Simulation summary

ωB97M-V/SMD//B3LYP-D4 with 12 explicit outer waters and a learned potential's vibrations run on the aqueous conversion of [Ta(C3H6NO3)(OH)4] (octahedral, singlet, ligand bound by 1 alcohol O and 1 carboxyl O, protonated at amine N) to [Ta(C3H5NO3)(OH)3] (octahedral, singlet, ligand bound by 1 alcohol O, 1 amine N and 1 carboxyl O), balanced by liquid water; ligand, in any protonation state: L-serinate (remark: not checked against measurements; unsure by about 10 kJ/mol) finished: ΔG°(25 °C) = 22.0 kJ/mol
PBEsol run on polar orthorhombic (Pca21) Hf₀.₅Zr₀.₅O₂ with Sc on 12.5% of the cation sites and compensating vacancies on 3.12% of the O sites, (111) epitaxial film, +2% biaxial strain, alloy modeled by one Hf₁₄Zr₁₄Sc₄O₆₂ SQS (remark: not checked against measurements; the polar phase is strongly distorted) finished: ⟨ε^S⟩, static relative permittivity = 33.9, out-of-plane static relative permittivity of the film, strain-clamped = 30.1, average high-frequency dielectric constant ε∞ = 5.21, static dielectric tensor component ε11 at fixed strain, with 1 along the long axis a = 22.4, clamped static relative permittivity along b = 31.7, static dielectric constant parallel to the polarization axis c at constant strain = 47.5
PBEsol ΔSCF on HSE06 geometries run on model 2 of the SiO₂/Si(001) interface, O atom (bonded to 2 Si at 1.62 to 1.64 Å with an angle of 130°; 2.6 Å from the defect's centre; 0.2 Å into the Si from the interface) at interstitial H (charge 0; spin moment 1 μB; 1.9 Å into the Si from the interface) in a stack (remark: atoms' shifts narrowly missed their lab check; one small model of the interface; includes this model's interface dipole) finished: initial-state (IS) core-level shift ΔEIS of O 1s, with the mean binding energy inside the defect-free amorphous SiO₂ taken as zero = -0.13 eV, final-state relaxation component of the oxygen 1s photoemission shift from the average line inside the amorphous SiO₂ before the defect is introduced = -1.26 eV
r²SCAN+rVV10 run on bare W(110), reaction [C5H14NSi]* + HfI4 → I* + [C5H14NSi]HfI3* at a full inhibitor layer of (dimethylamino)trimethylsilane (bound by SiMe3(NMe2) → SiC5H14N* + ½ H2; 2.0 per nm²), 1.48 nm² cell finished: q_Bader of the reacting W atom at the transition state = 0.01 e, q_Bader of the reacting N atom at the transition state = -1.50 e, q_Bader of the reacting Hf atom at the transition state = 1.93 e, q_Bader of the reacting I atom at the transition state = -0.55 e